First-principles data

Formula; Space group; Functional; Volume [Å³/atom]
cubic TiRhCuAl; F-43m; MACE-MPA-0 (machine-learned potential); 14.1
rhombohedral PbSn4S5; R-3m; BEEF-vdW; 26.2